HSE06 gives Au14AgAl (space group P4/mmm, No. 123) a D(E) averaged from about 0.4 eV below to about 0.4 eV above EF of 0.238 states/eV per atom.
HSE06 gives the (110) facet of CoGaGe (space group F-43m, No. 216) (11.8 Å film) (remark: doubtful: it includes the strain energy of another functional's geometry) a specific surface energy of 1.34 J m⁻².